wurtzite ZnO [P6_3mc, #186], nitrogen–nitrogen complex (N_{O}–N_{O}), charge +1, spin 1/2, about C1 symmetry, nucleus: Zn with 3 O at 1.92 to 1.93 Å and 1 N at 2.16 Å, 2.16 Å from the atom with the most spin / r2SCAN on HSE06 geometries (remark: this charge is never the stable one; the isotropic part lacks core polarization) / isotropic ⁶⁷Zn hyperfine coupling a 13.8 MHz / axial ⁶⁷Zn hyperfine coupling b (A∥ = a + 2b) 1.97 MHz
InGaZnO4 [P2/m, #10], vacancy–tin complex (Va_{Ga}–Sn_{In}), Ga and Zn ordered in rows, charge -1, spin 1/2, on the In site with 6 O at a mean 2.19 Å, about C1 symmetry, nucleus: Zn with 4 O at 1.95 to 2.01 Å, 1.98 Å from the atom with the most spin / DD-PBE0 on HSE06 geometries (remark: the isotropic part lacks core polarization) / isotropic ⁶⁷Zn hyperfine coupling a -17.4 MHz / axial ⁶⁷Zn hyperfine coupling b (A∥ = a + 2b) -1.82 MHz